Simulation summary

r²SCAN+rVV10 gives the reconstructed hydroxylated (0001) surface of hexagonal La2O3, carrying OH groups, following adsorption of 6.7 HCl per nm² (simulation cell with a 1.20 nm² cross-section parallel to the surface) (remark: a rebuilt layer, which a real surface needn't reach; from a provisional projection) an ICOHP_avg of retained O–La back bonds following the modification step (lifted surface O coordinated by 1 introduced H) of -3.04 eV.